zinc-blende GeSi (space group F-43m), Sn on Ge's site, ordered model, neutral
functional: r2SCAN meta-GGA
diagonal element of the isotropic on-site force-constant matrix of Sn: 12.5 eV/Å²